First-principles data

ωB97X-D3(BJ) run on transition state of the gas-phase reaction Al(CH3CH(CH3)O)(CH3)2 + HOSiH2OSiH2OH → Al(OSiH2OSiH2OH)(CH3CH(CH3)O)(CH3) + CH4, singlet path, step 2 of 2; path: direct proton transfer from the second OH; second reactant: a molecular model of a pair of neighbouring silanols; surface modeled: silica finished: Al-O distance (bond that the reaction forms) = 1.90 Å, Al-O Mayer bond order (bond that the reaction forms) = 0.62, H-C distance (bond that the reaction forms) = 1.10 Å, H-C Mayer bond order (bond that the reaction forms) = 0.99, H-O distance (bond that the reaction forms) = 1.23 Å, H-O Mayer bond order (bond that the reaction forms) = 0.44
ωB97X-D3(BJ) run on the reactant complex of the gas-phase reaction Al(CH3CH(CH3)O)(CH3)2 + cyclo[NHSiH2NHSiH2] → Al(NHSiH2NHSiH2OCH(CH3)2)(CH3)2, singlet; second reactant: a molecular model of a silazane ring of two Si; surface modeled: silicon nitride finished: Al-O distance (bond that the reaction breaks) = 1.75 Å, Al-O Mayer bond order (bond that the reaction breaks) = 0.94, Si-N distance (bond that the reaction breaks) = 1.80 Å, Si-N Mayer bond order (bond that the reaction breaks) = 0.90, Al-N distance (bond that the reaction forms) = 2.02 Å, Al-N Mayer bond order (bond that the reaction forms) = 0.51
ωB97X-D3(BJ) run on gas-phase ligand exchange Al(CH3CH(CH3)O)(CH3)2 + AlCl3 → Al(CH3)2Cl + Al(CH3CH(CH3)O)Cl2 finished: Al-O distance (reacting bond in the first reactant) = 1.70 Å, Al-O Mayer bond order (reacting bond in the first reactant) = 1.14, Hirshfeld charge on the Al in the first reactant = 0.61 e, Al-Cl distance (reacting bond in the second reactant) = 2.07 Å, Al-Cl Mayer bond order (reacting bond in the second reactant) = 1.27, Hirshfeld charge on the Al in the second reactant = 0.54 e
ωB97X-D3(BJ) run on product complex of the vapor-phase ligand redistribution Nb(CH3O)5 + Al(CH3)3 → Nb(CH3O)4(CH3) + Al(CH3O)(CH3)2, singlet finished: Al-O distance (bond that the reaction forms) = 1.82 Å, Al-O Mayer bond order (bond that the reaction forms) = 0.63
ωB97X-D3(BJ) run on reactant complex of the gas-phase protolysis Al(CH3CH(CH3)O)(CH3)2 + N2H4 → Al(NH2NH)(CH3)2 + CH3CH(CH3)OH, singlet finished: Al-O distance (bond that the reaction breaks) = 1.75 Å, Al-O Mayer bond order (bond that the reaction breaks) = 0.95, H-N distance (bond that the reaction breaks) = 1.02 Å, H-N Mayer bond order (bond that the reaction breaks) = 0.97, Al-N distance (bond that the reaction forms) = 2.08 Å, Al-N Mayer bond order (bond that the reaction forms) = 0.54
B3LYP-D4/C-PCM run on the third transition state in the aqueous cleavage of the Al-O bond of Al(OH)2(H2O)-OSi(OH)3 (a cluster model of a silicate of Al) by H2PO4⁻, 3 further explicit waters, etchant at 1 mol/L, a path on which the metal first binds the new group; at this point: Al-O breaks finished: Al-O distance (bond to the leaving group) = 2.597 Å, magnitude of the imaginary frequency = 87 cm-1
ωB97X-D3(BJ) run on the transition state of the gas-phase reaction Al(CH3CH(CH3)O)(CH3)2 + cyclo[CH2SiH2CH2SiH2] → Al(CH2SiH2CH2SiH2OCH(CH3)2)(CH3)2, singlet path; second reactant: a molecular model of a carbosilane ring of two Si; surface modeled: a low-k organosilicate (remark: another of the model's groups binds in the highest saddle, which may lie too low) finished: Al-O distance (breaking bond) = 1.80 Å, Al-O Mayer bond order (breaking bond) = 0.67, Si-C distance (breaking bond) = 2.09 Å, Si-C Mayer bond order (breaking bond) = 0.71, Al-C distance (forming bond) = 2.16 Å, Al-C Mayer bond order (forming bond) = 0.50
B3LYP-D4/C-PCM run on transition state in the aqueous cleavage of the Al-O bond of Al(OH)2(H2O)-OAl(OH)2(H2O) (a cluster model of Al2O3) by OH⁻, 3 further explicit waters, etchant at 1 mol/L, hydrolysis; at this point: Al-O breaks finished: Al-O distance (bond to the leaving group) = 2.653 Å, magnitude of the imaginary frequency = 103 cm-1
ωB97X-D3(BJ) run on gas-phase reaction Al(CH3CH(CH3)O)(CH3)2 + cyclo[NHSiH2NHSiH2] → Al(NHSiH2NHSiH2OCH(CH3)2)(CH3)2, second reactant: a molecular model of a silazane ring of two Si; surface modeled: silicon nitride finished: Al-O distance (reacting bond in the first reactant) = 1.70 Å, Al-O Mayer bond order (reacting bond in the first reactant) = 1.14, Hirshfeld charge on the Al in the first reactant = 0.61 e
B3LYP-D4/C-PCM run on first transition state for Al-O bond cleavage by F⁻ in the Al2O3 cluster model Al(OH)F(H2O)-OAl(OH)2(H2O) in water, 3 further explicit waters, etchant at 1 mol/L, a path on which the metal first binds the new group; at this point: Al-F forms and H transfer finished: Al-O distance (bond to the leaving group) = 1.825 Å, magnitude of the imaginary frequency = 154 cm-1, Al-F distance (forming bond) = 2.416 Å, angle between the forming bond and the bond to the leaving group = 83 degrees
ωB97X-D3(BJ) run on the reactant complex of the gas-phase reaction Al(CH3CH(CH3)O)(CH3)2 + cyclo[OSiH2OSiH2OSiH2OSiH2] → Al(OSiH2OSiH2OSiH2OSiH2OCH(CH3)2)(CH3)2, singlet; second reactant: a molecular model of a siloxane ring of four Si; surface modeled: silica finished: Al-O distance (bond that the reaction breaks) = 1.76 Å, Al-O Mayer bond order (bond that the reaction breaks) = 0.91, Si-O distance (bond that the reaction breaks) = 1.70 Å, Si-O Mayer bond order (bond that the reaction breaks) = 0.90, Al-O distance (bond that the reaction forms) = 1.98 Å, Al-O Mayer bond order (bond that the reaction forms) = 0.44
ωB97X-D3(BJ) run on reactant complex of the gas-phase protolysis Al(CH3CH(CH3)O)(CH3)2 + HCl → Al(CH3)2Cl + CH3CH(CH3)OH, singlet finished: Al-O distance (bond that the reaction breaks) = 1.72 Å, Al-O Mayer bond order (bond that the reaction breaks) = 1.01, H-Cl distance (bond that the reaction breaks) = 1.32 Å, H-Cl Mayer bond order (bond that the reaction breaks) = 0.89, Al-Cl distance (bond that the reaction forms) = 4.10 Å, Al-Cl Mayer bond order (bond that the reaction forms) = 0.02